Computed values

Q: What does B2GP-PLYP-D3(BJ)//ωB97X-D3(BJ) give for fragmentation of a free Cu(NH3) molecule into NH3⁺ + Cu⁻ by inelastic electron scattering (remark: not checked against measurements)?
A: The reaction threshold energy from thermochemistry at 0 K is 9.50 eV.